a (001)-oriented Pt6Ni5P surface (Immm) (thickness t = 11.5 Å) was studied in HSE12s, where its calculated energy band gap equals 0.00 eV.
Within DFT-PBEsol, Sc4AlInSi4 (P4/m) is found to have a calculated energy band gap of 0.00 eV.
Within r2SCAN+D3(BJ), Sc4Sn2N (I4/mmm) is found to have a calculated energy band gap of 0.00 eV.
Within r2SCAN+rVV10+SOC, a sheet of BiIn3Sb2Te9 (Cm) (2L) is found to have a calculated energy band gap of 0.29 eV.
Within r2SCAN+rVV10, a (010)-oriented YScMn2CSi2 surface (Cm) (thickness t = 3.7 Å) is found to have a calculated energy band gap of 0.00 eV.
TiAl8 (I4/mmm) was studied in DFT-HSE06, where its calculated energy band gap equals 0.00 eV.
Within DFT-HSE06, a (10-10)-oriented beta-strontium cyanamide surface (thickness t = 4.6 Å) is found to have a calculated energy band gap of 3.06 eV.
Within HISS+SOC, Ta2Re5 (C2/m) is found to have a calculated energy band gap of 0.00 eV.